Calculations on HfCu$_{4}$Zn (F$\bar{4}$3m) with SCAN yield a density of states within about 0.2 eV of the Fermi energy of 0.168 states/eV per atom.
With r²SCAN, we obtain for TiMoCu4Ag2 (P-4m2) a density of states within about 0.2 eV of the Fermi energy of 0.678 states/eV per atom, a spin polarization around the Fermi energy of -22.77 % and a maximum local spin moment of 2.136 μ_B.
Calculations on MnFe$_{3}$PtNi$_{3}$ (Cm) (+3.6% shear deformation between [010] and [001]) with N12 (remark: not the ground state) yield a density of states within about 0.2 eV of the Fermi energy of 1.301 states/eV per atom, a spin polarization around the Fermi energy of -5.10 % and a maximum local spin moment of 2.531 μ_B.
Calculations on CaPdSi$_{2}$Ge (I4mm) (lattice fixed to that of CaPdGa$_{2}$Ge) with HISS yield a density of states within about 0.2 eV of the Fermi energy of 0.192 states/eV per atom.
Calculations on Mg5PdIn2 (I4/mmm) (+1% biaxial strain in the (001) plane) with r²SCAN (remark: doubtful) yield a density of states within about 0.2 eV of the Fermi energy of 0.309 states/eV per atom.
With GGA-PBEsol, we obtain for TaNbV2O6 (R3) (spins ferromagnetic) a density of states within about 0.2 eV of the Fermi energy of 0.438 states/eV per atom, a spin polarization around the Fermi energy of -11.91 % and a maximum local spin moment of 1.692 μ_B.
Calculations on CuAsSe$_{4}$ (C2/m) with GGA-PBEsol yield a density of states within about 0.2 eV of the Fermi energy of 0.505 states/eV per atom.
With HSEsol, we obtain for D03 Fe$_{3}$Al ([110] axis strained by +1.5%, remaining dimensions unchanged) a density of states within about 0.2 eV of the Fermi energy of 0.392 states/eV per atom, a spin polarization around the Fermi energy of -39.48 % and a maximum local spin moment of 2.906 μ_B. As measured, unstrained Fe3Al (D03, Fm-3m) has an ordered moment of 2.14 μB (for Fe, the other Fe site, not Fe1).